First-principles data

Crystal  System  Theory  Remark  Result
rutile SnO₂  vacant O site, spin state with total moment 0 μB for defect charge +2 and 1 μB for defect charge +1  HISS  from an extrapolated curve; such barriers missed their lab check, and real ones can be far lower  classical capture barrier from the configuration-coordinate curves (electron capture at charge +2) 0.00 eV; Marcus capture barrier (electron capture at charge +2) 0.01 eV; Marcus capture barrier (hole capture at charge +1) 1.18 eV
reaction Hf(MeCp)N* → HfN* + (MeCp)* on Hf/N-terminated HfN(100)  -  rev-vdW-DF2  DFT didn't follow the whole path  Hf-C distance in the transition state (breaking bond) 3.77 Å; magnitude of the transition state's imaginary frequency (rigid slab) 13 cm-1; net Bader charge on the adsorbate in the transition state -1.09 e; zero-point correction to the forward barrier -0.03 eV
amorphous In-Ga-Zn oxide (In:Ga:Zn = 1:2:1)  O atom (bonded to 2 Ga and 1 Zn at 1.85 to 1.89 Å), defect-free, quenched sample 7  r²SCAN with semicore states  such values missed their lab check; a learned potential made the glass  quadrupole coupling C_Q of ¹⁷O 5.14 MHz
α-Al₂O₃  O-site As, spin state with total moment 0 μB for defect charge +1 and 1 μB for defect charge 0  DD-r²SCAN + one-dimensional multiphonon theory with HSE06 coupling  a lower electronic state was found; one vibration describes it poorly; other routes probably dominate; depends on where the coupling is taken; such values missed their lab check badly, and real capture can be far faster  direct multiphonon capture cross-section at 300 K (electron capture at charge +1) 6e-24 cm²